DFT results

r²SCAN gives As<sub>2</sub>Be<sub>4</sub>Se<sub>3</sub>Si (I-4m2, no. 119) an E<sub>form</sub> of -0.67 eV atom⁻¹.
r2SCAN+rVV10 gives PbS<sub>5</sub>Sn<sub>2</sub> (Cmcm, no. 63) a density ρ of 5.46 g/cc and an atomisation energy per atom of 3.69 eV atom⁻¹.
r2SCAN+rVV10 gives S<sub>4</sub>TlY (I4/mcm, no. 140) a net magnetization of 0.00 μ_B/atom.
r²SCAN gives BeCu<sub>2</sub>LuNi<sub>2</sub> (Cmmm, no. 65) an intrinsic resistivity at 300 K of 10.2 uOhm cm.
r²SCAN predicts that BHf<sub>2</sub>Sn (P6<sub>3</sub>/mmc, no. 194) has an E<sub>form</sub> of -0.65 eV atom⁻¹.
r2SCAN+rVV10 gives F<sub>5</sub>InOZn<sub>2</sub> (P2<sub>1</sub>, no. 4) an E<sub>form</sub> of -2.45 eV atom⁻¹.
r²SCAN gives the (10-1) surface of Sc2S3 (C2/m) a surface energy γ of 0.44 J/m^2.
r²SCAN predicts that LaN<sub>2</sub>Ti (P4/nmm, no. 129) has a V/N of 14.4 Å^3/atom.
r²SCAN gives In2SbTe (P4/mmm) a bulk modulus B of 52 GPa.
r2SCAN with independent particles and G0W0's gap, at 589 nm predicts that LiLuMg18Se16S4 (P4/mmm) has a Δn at 589 nm (for hν < direct E<sub>g</sub>) of 0.000 and an index of refraction at λ = 589 nm (if hν is below the direct bandgap) of 2.36.
r2SCAN+rVV10 gives GeNa<sub>4</sub>S<sub>8</sub>SnZn<sub>2</sub> (P1, no. 1) a V/N of 22.5 Å^3/atom.
r²SCAN predicts that Sc<sub>3</sub>SeTe (P2<sub>1</sub>/m, no. 11) has an rms Fermi velocity of 2.88 10⁵ m/s, an a-axis plasma frequency of 1.70 eV, a plasma frequency ω<sub>p</sub> along b of 2.32 eV and a c-axis plasma frequency of 2.12 eV.
HSE06, with r2SCAN's spin-orbit correction gives AsCdGe<sub>2</sub>P<sub>3</sub>Zn (P1, no. 1) (wavelength: 670, thickness: 2000, diameter: 20, bias: 3, gap: HSE06, bands: semilocal) a calculated absorber energy bandgap (E<sub>g</sub>) in the photodiode of 1.58 eV.
r²SCAN gives the (111) surface plane of Na<sub>2</sub>NiO<sub>4</sub>Ti (P2/m, no. 10) a surface energy γ of 0.68 J/m^2.
r²SCAN predicts that Pt2TeSe (R3m) has a bulk modulus B of 56 GPa.
When Cu2S (chalcocite, P21/c) is measured, the density is 5.8 g/cm³ (specific gravity). When Cu2S (γ) is measured, the smallest direct gap is 1.7 eV (film, 300 K, transmission and reflection). HSE06 gives copper(I) sulfide (Pn-3m, no. 224) a calculated minimum direct band gap of 2.80 eV, a density ρ of 4.30 g/cc and an energy relative to competing phases of 23 meV/atom.
HSE06+D3 predicts that Ga<sub>2</sub>Sb<sub>4</sub>SiZn (Pmn2<sub>1</sub>, no. 31) has an E<sub>form</sub> of -0.07 eV atom⁻¹.
r2SCAN with independent particles and HSE06's gap predicts that tungsten diselenide (P6<sub>3</sub>/mmc, no. 194) has a spread in the absorption edge across light polarizations of 0.29 eV, an IPA optical dielectric constant of 12.56, a maximum theoretical power conversion efficiency (PCE) of a solar absorber layer 500 nm thick of 9.6 % and an abs. coeff. (589 nm) of 0.00 per μm.
first-order quasi-harmonic phonons in HSE06+D3 (with r2SCAN's k-mesh correction) predicts that CuSiSr<sub>2</sub> (R3m, no. 160) has a vibrationally corrected HSE06 volume V at T = 300 K of 30.52 Å^3/atom and an absolute ratio of negative- to positive-Grüneisen mode contributions to thermal expansion at 300 K (HSE06) of 0.00 %.
HSE06 predicts that germanium selenide (Cmc2<sub>1</sub>, no. 36) (wavelength: 2000) has a real part of the complex refractive index at 2000 nm from HSE06 bands of 4.59 and a birefringence at 2000 nm from the HSE06 band structure of 0.882.
HSE06 predicts that Pb2NiTeO6 (C2/m) has a calculated bandgap energy of 3.53 eV.
r2SCAN+rVV10 predicts that Zn2AuAlTe4 (Pmn21) (temperature: 300) has a largest eigenvalue of κ<sub>lat</sub> (r2SCAN, phonon BTE, T = 300 K) of 1.38 W m-1 K-1, a direction-averaged phonon thermal conductivity of the isotopically pure crystal at 300 K from the Boltzmann transport equation with r2SCAN of 1.25 W m-1 K-1, a four-phonon scattering fraction for heat-carrying modes at 300 K from the Boltzmann transport equation with r2SCAN of 27.2 %, a phonon MFP at 50% of cumulative κ<sub>L</sub> at 300 K from the Boltzmann transport equation with r2SCAN of 63.6 nm, a κ<sub>L</sub> along a at 300 K (BTE, r2SCAN) of 1.38 W m-1 K-1 and a component of the lattice thermal conductivity tensor along b at 300 K (DFT-r2SCAN, BTE) of 1.03 W m-1 K-1.
r2SCAN+rVV10 predicts that the (100) surface plane of Bi<sub>2</sub>OSe<sub>2</sub> (C2/m, no. 12) has an ionization potential of 5.28 eV.
Experimentally, LaBO3 (high-temperature monoclinic, P21/m) has a density of 5.06 g/cm³ (directly measured density). r²SCAN gives LaBO3 (Cmcm) a density ρ of 4.91 g/cc and an atomisation energy per atom of 7.03 eV atom⁻¹.